First-principles data

Calculations on Ge segregated at the Σ5 (310)[001] symmetric tilt grain boundary in fcc Ir (one solute atom per 0.94 nm²) with r2SCAN meta-GGA (remark: not checked against measurements) yield a free-surface segregation energy from a substitutional site in bulk Ir (negative if bound) (solute left where the cleavage finds it) of -1.47 eV.

With r2SCAN meta-GGA, we obtain for niobium at the coincidence-lattice interface of iridium (111) with the titanium-terminated (111) face of TiN (one solute atom per 1.02 nm², matched at 16:13 surface cells, rotated by 13.9°, TiN strained by 0.8% and 0.8%) (remark: not checked against measurements; an idealized interface, with no sites tried inside the TiN; the conductor would break within itself first) a free-surface segregation energy from a substitutional site in bulk Ir (negative if bound) (solute on the Ir fracture surface) of -0.29 eV.

Calculations on Cu segregant at the coincidence interface between Ir(111) and β-Si3N4(0001) (one solute atom per 1.60 nm², matched at 25:3 surface cells, rotated by 30°, Si3N4 strained by 3.2% and 3.2%) with r2SCAN meta-GGA (remark: not checked against measurements; an idealized interface, with no sites tried inside the Si3N4; the fracture surfaces are metastable; includes a transfer of charge that parted faces wouldn't have) yield a free-surface segregation energy from a substitutional site in bulk Ir (negative if bound) (solute on the Si3N4 fracture surface) of 0.13 eV.

With r2SCAN meta-GGA, we obtain for Ti at the coincidence-site interface formed by Ir(111) and wurtzite-type AlN(000-1) with N termination (one solute atom per 0.77 nm², matched at 4:3 surface cells, rotated by 30°, AlN strained by 1% and 1%) (remark: not checked against measurements; an idealized interface, with no sites tried inside the AlN; the fracture surfaces are metastable; includes a transfer of charge that parted faces wouldn't have) a free-surface segregation energy from a substitutional site in bulk Ir (negative if bound) (solute on the AlN fracture surface) of -2.24 eV.

Calculations on interfacial Ti in the Ir(111)/Ta-TaN(0001) coincidence interface (Ta-terminated TaN, WC structure type) (one solute atom per 1.02 nm², matched at 16:13 surface cells, rotated by 13.9°, TaN strained by 2.7% and 2.7%) with r2SCAN meta-GGA (remark: not checked against measurements; an idealized interface, with no sites tried inside the TaN; the host has moments that may be an artifact; the conductor would break within itself first) yield a free-surface segregation energy from a substitutional site in bulk Ir (negative if bound) (solute on the TaN fracture surface) of 2.43 eV.